Computed values

Within r2SCAN, Ac1 Sb1 Te1 in Pnma (remark: the crystal is unstable) is found to have an energy required to release solid Te of 1.37 eV/atom.